tetragonal ZnCu2Cl4 (space group P-42m, No. 111) | MS-B86bl | electron band mass: 0.38 m_e